amorphous In-Zn oxide (In:Zn = 1:5), O atom (bonded to 4 Zn; 3.43 Å from the defect) (the higher in coupling of 2 such) at an O vacancy (charge +2; the missing O was bonded to 4 Zn; nearest metals Zn at 1.9 Å, Zn at 2.0 Å, Zn at 2.1 Å, Zn at 2.5 Å and Zn at 2.9 Å) / DFT (r2SCAN) (remark: such values missed their lab check; a learned potential made the glass) / C_Q(¹⁷O): -1.33 MHz / asymmetry ηQ of the quadrupole coupling tensor: 0.56